Simulation summary

| compound | symmetry | case | method | remark | result |
|---|---|---|---|---|---|
| VRh3 | Pm-3m | - | rev-vdW-DF2 | - | density of states within about 0.2 eV of the Fermi level 0.610 states/eV per atom; mean Fermi velocity 4.811 10⁵ m/s |
| HgMgSe$_3$Zn | P3m1, no. 156 | - | Hartree-Fock | - | elastic constant C33 95.28 GPa; elastic constant C44 19.86 GPa; Poisson's ratio (Hill average) 0.308; longitudinal speed of sound in a polycrystal 3.951 km/s; transverse speed of sound in a polycrystal 2.080 km/s; elastic Debye temperature 227.9 K |
| Zr6Al2GaN3 | C2/m | - | LDA (VWN) | doubtful: it includes the strain energy of another functional's geometry | energy of mixing from Zr2GaN and Zr2AlN in the R-3m structure 3.402 meV/atom |
| BiSbSc$_2$ | P6$_3$/mmc, no. 194 | at 1 GPa | HSE | - | density of states within about 0.2 eV of the Fermi level 0.144 states/eV per atom |
| Mg$_3$O$_8$SiZn$_3$ | C2/m, no. 12 | - | r²SCAN | - | calculated smallest direct gap 2.996 eV |
| CoNiSn$_2$ | P$\bar{3}$m1, no. 164 | - | GGA-PBEsol | - | elastic Debye temperature 324.8 K |
| GeSi4C4Sn | I-4 | +1.5% uniaxial strain along [001] | revM06 | - | calculated smallest direct gap 3.199 eV |
| AlIn$_2$ | P4/mmm, no. 123 | - | r²SCAN | - | density of states within about 0.2 eV of the Fermi level 0.429 states/eV per atom; Drude plasma energy (mean over directions) 9.312 eV; Drude plasma energy (in the basal plane) 9.138 eV; Drude plasma energy (along c) 9.652 eV; resistivity times mean free path, ρλ (mean over directions) 8.318 10⁻¹⁶ Ω m²; resistivity times mean free path, ρλ (in the basal plane) 8.566 10⁻¹⁶ Ω m² |